Simulation summary

Formula, Symmetry, System, Theory, Remark, Result
Ti2AlC, P63/mmc, "MAX-phase structure, in tension along [10-10], other stresses relaxed", r2SCAN, -, length of the most stretched Ti–C bond at 0% tensile strain 2.103 Å; length of the most stretched Ti–C bond at 1% tensile strain 2.115 Å; length of the most stretched Ti–C bond at 2.5% tensile strain 2.134 Å; length of the most stretched Ti–C bond at 5% tensile strain 2.169 Å; length of the most stretched Ti–C bond at 7.5% tensile strain 2.208 Å; length of the most stretched Ti–C bond at 10% tensile strain 2.247 Å
dissociation of adsorbed Si3H8 into adsorbed SiH3SiH2SiH2 and H on Co/Si-terminated CoSi(100) at a preadsorbed Si coverage of 13.7 nm⁻², -, periodic surface cell of 1.17 square nanometres, RPBE//rev-vdW-DF2, "the reactant is unbound in this method, so this means little", "E_TS − E_IS, with the adsorbed reactant as initial state 0.87 eV"
amorphous indium zinc oxide with an atomic In:Zn ratio of 2:1, -, "Zn atom (with a share of the trapped electrons; neighbours O at 2.01, 2.04 and 2.09 Å; nearest metal In at 2.84 Å; 1.75 Å from the defect) at an O vacancy holding one H (charge -1; as H on metal; the missing O was bonded to 2 In and 2 Zn; nearest metals Zn at 1.8 Å, In at 1.8 Å, Zn at 2.3 Å, In at 2.3 Å and Zn at 3.3 Å)", r2SCAN, "a learned potential made the glass; the structure isn't a minimum in HSE06; it may ionize in a larger cell; metals trap two of the electrons, and in HSE06 such forms are almost never as stable as charge +1", additional s electron count in the atom's sphere compared with its defect-free value 0.05
"(100)-oriented Si0.5Ge0.5 with a bare surface (tilted dimers, p(2×2) superstructure)", -, "Cl atom (bonded to Si of the surface) of reacted BCl3 (split into BCl2 (on Ge) and Cl (on Si)), adsorption density 0.82 nm⁻²", r2SCAN on r2SCAN+rVV10 geometries, one random arrangement of the alloy; other products may be lower, ground-state q_Bader(Cl) -0.77 e; q_Bader(Cl) with the core hole (hole charge included) -0.03 e; Bader electrons gained by the adsorbate upon core-hole creation (overestimates the charge transfer) 0.21
a Ge dangling bond (backed by three Ge) with added OH near the interface of GeO2 on Ge(001), -, 0.8 Å into the Ge from interface 1, HSE06, "one site in one model; the site was built around H, so may be tight; a lower structure may be missing; not checked against measurements", "ΔE_pass vs. O2 and H2 molecules, Fermi level at the Ge midgap (exothermic < 0) -2.77 eV; defect passivation energy with H2O as the reactant and 1/2 H2 as the byproduct (Fermi energy at the center of the germanium bandgap, negative if exothermic) -0.16 eV"
orthorhombic titanium disilicide (TiSi2), Cmcm, "Al solute, chemical-potential range limited by precipitation of the pure elements or by vacancies forming spontaneously, without other compounds as competing phases", r2SCAN, not checked against measurements, "equilibrium E_a for interstitial diffusion from the ground-state site, Ti-rich 6.20 eV; equilibrium E_a for interstitial diffusion from the ground-state site, Si-rich 5.49 eV"
amorphous In-Ga-Zn oxide (In:Ga:Zn = 1:3:6), -, "Ga atom (bonded to 5 O; 3.74 Å from the defect) at an O vacancy holding two H (charge +2; as one H on metal and a hydroxyl; the missing O was bonded to 2 Ga and 1 Zn; nearest metals Ga at 1.8 Å, Ga at 1.9 Å, Zn at 2.6 Å, Zn at 3.2 Å and Ga at 3.4 Å)", r2SCAN, such values missed their lab check; a learned potential made the glass, C_Q(⁷¹Ga) -18.0 MHz; η_Q 0.33
cubic trimolybdenum silicide (Mo3Si), Pm-3n, "point defect Ru_Mo, chemical-potential range limited by precipitation of the pure elements or by vacancies forming spontaneously, without other compounds as competing phases", PBEsol on r2SCAN geometries, not checked against measurements, "solution energy of Ru under Mo-rich conditions, relative to bulk Ru 0.58 eV; solution energy of Ru under Si-rich conditions, relative to bulk Ru 0.09 eV"
amorphous InGaZnO4 of low density (5.24 g/cm³), -, "In atom (with a share of the trapped electrons; neighbours O at 2.16, 2.29, 2.30 and 2.50 Å; nearest metal In at 2.84 Å; 1.77 Å from the defect) at an O vacancy holding one H (charge -1; as H on metal; the missing O was bonded to 2 In and 1 Zn; nearest metals In at 1.5 Å, In at 1.8 Å, Zn at 2.1 Å, Ga at 3.3 Å and Zn at 3.5 Å)", r2SCAN, "such values missed their lab check, which had only other elements; a learned potential made the glass; it may ionize in a larger cell; metals trap two of the electrons, and in HSE06 such forms are almost never as stable as charge +1", quadrupole coupling constant C_Q of ¹¹⁵In -377 MHz; η_Q 0.70
rock-salt CaO with 1 Zn for Ca in 16 formula units, -, "stress-free, space group I4mm, pseudocubic axes a ≤ b ≤ c", PBEsol on r2SCAN+rVV10 geometries, this method missed its lab check; functionals give different space groups, electronic contribution to the permittivity along a 3.95; ε_∞ along b 3.95; ε^∞_cc 3.95
O vacancy with added F near the amorphous ZrO2/amorphous Al2O3 interface, -, 0.6 Å into the a-ZrO2 from interface 1, r2SCAN, one site in one model; shallow levels aren't counted, lowest-formation-energy charge state across the whole amorphous ZrO2 band gap 1 e
gas-phase dissociative electron attachment e⁻ + Fe(C2Me2)(CO)4 → Fe(CO)4⁻ + MeC≡CMe, -, C2Me2: 2-butyne, PBE0-D3(BJ)//ωB97X-D3(BJ), not checked against measurements; the double hybrid and the other functionals disagree, thermochemical threshold at 0 K -1.14 eV
adsorbate-free Cu(111), -, "surface Cu atom (bonded to 9 Cu, and to Si of the adsorbate; 0.1 Å below the adsorbate-free surface's top heavy atom; one of 2 alike) beside the adsorbed product of the step SiH2* → SiH* + H* (earlier: SiH4 dissociates at its bond to H, then the fragment gives H to the face), adsorption density 1.14 nm⁻²", PBEsol ΔSCF on r2SCAN+rVV10 geometries, "its lab check passed, but had no case like this; the product may have lower forms", "binding energy of the Cu 2p3/2 photoemission line (zero at the Fermi level, calibrated using one measured line) 933.11 eV; Cu 2p3/2 binding energy shift relative to the substrate peak 0.30 eV"
rutile tin dioxide, -, "F_O–Ga_Sn pair, charge +1, spin 1/2, about Cs symmetry, nucleus: Sn with 6 O at 2.05 to 2.09 Å, 4.86 Å from the atom with the most spin, mean of 2 alike", HSE06, the isotropic part lacks core polarization, ¹¹⁹Sn isotropic hyperfine parameter 12.2 MHz; A_dip(¹¹⁹Sn) (A∥ = A_iso + 2A_dip) -0.64 MHz
ZnSe (space group F-43m) doped with Li to 1.4×10²¹ cm⁻³ (6.25% substitution of Zn), -, "periodic charge-neutral doping, pristine r2SCAN lattice constants, SOC not included", TASK on r2SCAN geometries, the same calculation in HSE06 missed its lab check, "calculated band gap change of the undoped host at the same hole concentration in a jellium background 0.046 eV; optical band gap widening (undoped host, same hole concentration, jellium background) 0.470 eV; Drude effective mass of the pure host with as many valence-band holes on a homogeneous negative background 0.723 m_0; unscreened plasma energy of the pristine host with as many holes and a uniform compensating background charge 1.62 eV"
a-InGaZnO (In:Ga:Zn = 5:1:6), -, "O atom (bonded to 1 In, 1 Ga and 1 Zn; 2.90 Å from the defect) at an O vacancy holding one H (charge -1; as H on metal; the missing O was bonded to 2 In and 1 Ga; nearest metals Ga at 1.6 Å, In at 1.7 Å, In at 2.4 Å, Zn at 3.3 Å and Zn at 3.7 Å)", r2SCAN, "not checked against measurements; a learned potential made the glass; it may ionize in a larger cell; metals trap two of the electrons, and in HSE06 such forms are almost never as stable as charge +1; without the cell's charged background, about 0.2 eV higher per unit of positive charge; with the core hole its sign may differ", initial-state O 1s binding energy relative to the average for oxygen in the defect-free film -0.14 eV; initial-state O 1s core-level binding energy shift relative to the same atom in the defect-free structure 0.10 eV
aminated monoclinic HfO2(001) with 3.8 bridging NH2 and 3.8 bridging OH per square nanometre, -, "band of the bend of OH bonded to three Hf (the higher in wavenumber of 2 such; one mode per cell) at the reacting site after the step N-H* + HfCl4 → N-HfCl3* + HCl, slab model with a cell area of 1.1 nm²", r2SCAN+rVV10, not checked against measurements; the product may have lower forms, infrared intensity per cell for polarization perpendicular to the surface 0.8 km/mol
"aqueous conversion of [Ru(C2H3O2)2(H2O)4] (octahedral, singlet, ligand bound by 2 carboxyl O) to [Ru(C2H3O2)2(H2O)3] (octahedral, singlet, ligand bound by 3 carboxyl O)", -, "balanced by liquid water; ligand, in any protonation state: acetate", r2SCAN-D4/SMD//B3LYP-D4 with no outer waters, not checked against measurements, standard Gibbs free energy change at 25 °C 9.9 kJ/mol
GaP (space group F-43m) doped with Se to 1.5×10²¹ cm⁻³ (6.25% substitution of P), -, "periodic charge-neutral doping, pristine r2SCAN lattice constants, SOC not included", TASK on r2SCAN geometries, not checked against measurements, undoped-host L-valley offset E_L − E_c 0.239 eV; L-valley energy relative to the conduction band edge (doped minus undoped) 0.027 eV; height of the zone-center valley above the bottom of the conduction band in the pure host 0.808 eV; dopant-induced change in the offset of the zone-center conduction valley from the band edge -0.079 eV
perovskite SrZrO3 with 1 Sr vacancy and 1 O vacancy in 8 formula units, -, "lowest arrangement found, stress-free, space group Pm, pseudocubic axes a ≤ b ≤ c, single domain at 0 K and fixed strain", PBEsol, "not checked against measurements; the cell is polar, so this may be a frozen ferroelectric's response", c-axis relative permittivity between −1 and +1 MV/cm 33.6; induced polarization along c at 1 MV/cm 2.89 μC/cm2; stored energy density ∫E dP from 0 to 1 MV/cm along c 1.44 J/cm³
gaseous Re(NMe2), -, name: (dimethylamido)rhenium, G0W0@ωB97X-D3(BJ)//ωB97X-D3(BJ), not checked against measurements, "vertical ionization energy from occupied level 13 (counted from the HOMO, degenerate levels as one) 16.1 eV; vertical ionization energy from occupied level 14 (counted from the HOMO, degenerate levels as one) 20.3 eV; vertical ionization energy from occupied level 15 (counted from the HOMO, degenerate levels as one) 23.1 eV; vertical ionization energy from occupied level 16 (counted from the HOMO, degenerate levels as one) 27.6 eV"
cubic diamond (carbon), -, "B_C–C_i pair, charge state 0, total spin 1/2, point group approx. Cs", HSE06, -, total spin-up minus spin-down population of the B atoms 0.01 electrons; total spin-up minus spin-down population of the C atoms 0.99 electrons
disilicon dinitride oxide (Si2N2O), -, "Si primary knock-on atom (PKA), sinoite-type lattice with c < b < a, bonded to 3 N, 1 O, 200-atom cell at 0 K, recoil direction about 3° from [100] and 59° from a bond to a neighbour, its line 1.5 Å off the N atom 0.9 Å ahead, one trajectory, recoil energy 51.4 eV", r2SCAN, "not checked against measurements; run without spin, though a magnetic state lies lower", stored defect energy after relaxation 19.50 eV
bare GaN(10-10) surface, -, "surface Ga atom (bonded to 3 N, and to C of the adsorbate; 0.1 Å above the adsorbate-free surface's top heavy atom; one of 2 alike) beside reacted GaMe3 (split into CH3Ga (on Ga and N) and 2 × CH3 (on Ga)), adsorption density 1.01 nm⁻²", r2SCAN ΔSCF on r2SCAN+rVV10 geometries, "its lab check passed, but had no case like this; its calibration, in a metal, may not carry over; other products may be lower", "Ga 2p3/2 binding energy (referenced to the vacuum level of the adsorbate-free surface, calibrated to one measured line) 1121.53 eV"